Compound & Symmetry & Functional & Result \\
\hline
CaN$_3$Zr$_2$ & P$\bar{3}$m1, no. 164 & r2SCAN meta-GGA & spectral width of the transparent region above the lowest plasmon frequency 0.00 eV; hyperbolic bandwidth 0.24 eV; chroma in the L*a*b* color space 24; CIELAB lightness 43; CIELAB a* 16; colour coordinate b* -18 \\
N$_{10}$Sc$_7$TaTi$_2$ & P6$_3$/mmc, no. 194 & r2SCAN meta-GGA & spectral width of the transparent region above the lowest plasmon frequency 0.00 eV; hyperbolic bandwidth 0.53 eV; chroma in the L*a*b* color space 5; CIELAB lightness 60; CIELAB a* -2; colour coordinate b* -4 \\
Hf$_6$MgN$_8$ & Fm$\bar{3}$m, no. 225 & r2SCAN meta-GGA & spectral width of the transparent region above the lowest plasmon frequency 0.78 eV; hyperbolic bandwidth 0.00 eV; chroma in the L*a*b* color space 27; CIELAB lightness 36; CIELAB a* -3; colour coordinate b* -27 \\
Ca$_4$O$_5$Y & I4/m, no. 87 & r2SCAN meta-GGA & spectral width of the transparent region above the lowest plasmon frequency 3.45 eV; hyperbolic bandwidth 0.00 eV; chroma in the L*a*b* color space 65; CIELAB lightness 33; CIELAB a* 57; colour coordinate b* 30 \\
K2Cu3Se3 & P4/nmm & r2SCAN+rVV10 & spectral width of the transparent region above the lowest plasmon frequency 0.61 eV; hyperbolic bandwidth 0.00 eV; chroma in the L*a*b* color space 8; CIELAB lightness 49; CIELAB a* 7; colour coordinate b* -4 \\
CaN$_2$O$_2$Y$_3$ & I4/mmm, no. 139 & r2SCAN meta-GGA & spectral width of the transparent region above the lowest plasmon frequency 1.06 eV; hyperbolic bandwidth 0.00 eV; chroma in the L*a*b* color space 53; CIELAB lightness 28; CIELAB a* 51; colour coordinate b* -15 \\
Mg3Zr12N16 & R-3m & r2SCAN meta-GGA & spectral width of the transparent region above the lowest plasmon frequency 0.16 eV; hyperbolic bandwidth 0.38 eV; chroma in the L*a*b* color space 4; CIELAB lightness 57; CIELAB a* 4; colour coordinate b* -2 \\
N$_6$Si$_2$Ti$_3$ & P$\bar{3}$m1, no. 164 & r2SCAN meta-GGA & spectral width of the transparent region above the lowest plasmon frequency 0.00 eV; hyperbolic bandwidth 0.78 eV; chroma in the L*a*b* color space 25; CIELAB lightness 42; colour coordinate b* -14; minimum plasma energy over polarizations 0.13 eV \\
Ba$_2$C$_6$F$_3$ & P$\bar{3}$m1, no. 164 & r2SCAN meta-GGA & spectral width of the transparent region above the lowest plasmon frequency 1.18 eV; hyperbolic bandwidth 2.01 eV; chroma in the L*a*b* color space 82; CIELAB lightness 71; CIELAB a* 11; colour coordinate b* 82 \\
Sr7Bi2F10 & I4/mmm & r2SCAN meta-GGA & spectral width of the transparent region above the lowest plasmon frequency 1.74 eV; hyperbolic bandwidth 1.93 eV; chroma in the L*a*b* color space 69; CIELAB lightness 66; CIELAB a* 25; colour coordinate b* 65 \\
CsBa5Ta4Nb2O18 & Pmmm & r2SCAN meta-GGA & spectral width of the transparent region above the lowest plasmon frequency 2.82 eV; hyperbolic bandwidth 0.00 eV; chroma in the L*a*b* color space 73; CIELAB lightness 41; CIELAB a* 68; colour coordinate b* 26 \\
O$_4$Sr$_3$Y & I4/mmm, no. 139 & r2SCAN meta-GGA & spectral width of the transparent region above the lowest plasmon frequency 2.90 eV; hyperbolic bandwidth 0.00 eV; chroma in the L*a*b* color space 77; CIELAB lightness 45; CIELAB a* 58; colour coordinate b* 51 \\